Q: What does r2SCAN+rVV10 with HSE06 band edges give for cubic magnesium orthogermanate (111) with a cubic gold (111) overlayer (remark: this method failed a lab check: a barrier's change between two metals on one substrate)?
A: The Schottky barrier height for electrons is 0.905 eV and the Schottky barrier height for holes is 4.34 eV.

Q: What does r2SCAN+rVV10 give for tetragonal tin dioxide (101)/rhombohedral Ba3As2O8 (0001), coincidence cell 2?
A: The work of separation per unit area is 0.526 J/m^2, the minimum distance across the interface d_min is 2.84 angstrom and the interface dipole Δ is 0.965 eV.

Task: estimate the r2SCAN+rVV10 result for Fm-3m Cu(110) on P42/mnm RuO2(100).
Answer: work of separation per unit area 1.92 J/m^2, minimum distance across the interface d_min 1.93 angstrom and interfacial contact potential -1.30 eV

Q: What does HSE06 + SOC give for the InxGa1−xN (x = 0.3125)/In0.0625Al0.875Ga0.0625N interface on ZnO(0001) (remark: this method failed a lab check: barrier for holes)?
A: The Ev(In0.3125Ga0.6875N) - Ev(In0.0625Al0.875Ga0.0625N) is 0.716 eV.

Task: estimate the r2SCAN+rVV10 result for Al3CuNi [P-3m1, no. 164] (partner: Al(111)).
Answer: Wad on Al(111) (r²SCAN+rVV10) 2.12 J/m^2, r2SCAN+rVV10 wetting ratio with Al(111) 0.96 and interfacial energy γ with the aluminum (111) surface calculated using r2SCAN+rVV10 0.71 J/m^2

Q: What does r2SCAN+rVV10 give for Im-3m Mo(110) on P-1 CaGe2O5(010)?
A: The minimum distance across the interface d_min is 2.06 angstrom and the interface dipole Δ is 0.0437 eV.

Q: What does r2SCAN+rVV10 give for hexagonal titanium (10-10)/monoclinic magnesium tungstate (010)?
A: The minimum distance across the interface d_min is 1.97 angstrom and the interface dipole Δ is 0.477 eV.

Q: What does r2SCAN+rVV10 give for cubic magnesium oxide (100)/cubic ScNiSb (100), coincidence cell 2?
A: The work of separation per unit area is 0.890 J/m^2, the minimum distance across the interface d_min is 1.94 angstrom and the interface dipole Δ is -0.862 eV.

Task: estimate the r2SCAN+rVV10 with HSE06 band edges result for I41/a CaMoO4(112) on C2/c YNbO4(22-1), fit 2.
Answer: Ev(CaMoO4) - Ev(YNbO4) -0.566 eV and Ec(CaMoO4) - Ec(YNbO4) -0.930 eV

Q: What does r2SCAN+rVV10 with HSE06 band edges give for P-3m1 HfS2(0001) on C2/c LuNbO4(22-1)?
A: The Ev(HfS2) - Ev(LuNbO4) is 2.05 eV and the Ec(HfS2) - Ec(LuNbO4) is -1.31 eV.

Task: estimate the r2SCAN+rVV10 result for two-layer LiAuI4 (remark: this method failed a lab check: normal stiffness).
Answer: interfacial normal stiffness 43.5 GPa/nm

Task: estimate the HSE06 + SOC result for the GaAs1−xSbx (x = 0.9375)/aluminum arsenide interface on In0.495Ga0.505As(110).
Answer: Ec(AlAs) - Ec(GaAs0.0625Sb0.9375) 0.0760 eV, Ev(GaAs0.0625Sb0.9375) - Ev(AlAs) 1.36 eV, calculated Eg(GaAs0.0625Sb0.9375) 0.388 eV and calculated Eg(AlAs) 1.82 eV

Measurements on Cu on SnO2 find a Schottky barrier for electrons of 0.47 eV (298 K, photoresponse).
Task: estimate the r2SCAN+rVV10 with HSE06 band edges result for a film of copper (001) on tin dioxide (100).
Answer: Schottky barrier height for electrons -0.615 eV

Q: What does r2SCAN+rVV10 give for trigonal tantalum hemicarbide (0001)/cubic boron phosphide (111)B, coincidence cell 2 (remark: this method failed a lab check: work of separation)?
A: The work of separation per unit area is 4.16 J/m^2.

Task: estimate the r2SCAN+rVV10 with HSE06 band edges result for ZrSSe on PtSSe (remark: this method failed a lab check: barrier for holes).
Answer: Ev(PtSSe) - Ev(ZrSSe) 0.255 eV

Task: estimate the r2SCAN+rVV10 result for cubic barium oxide (100)/cubic copper tantalum sulfide (100).
Answer: minimum distance across the interface d_min 1.83 angstrom